First-principles data

* Ru(10-10) with 1.1×10¹⁴ Cl/cm² on its terrace, etch step *RuCl + *Cl → RuCl2(g) (the Ru is an adatom, and takes Cl from the terrace), 0.92 nm² cell: r2SCAN+rVV10 (remark: r2SCAN+rVV10's magnetism here may be an artefact; the saddle may be that of another motion) Bader atomic charge of the reacting chlorine atom in the transition-state structure -0.52 e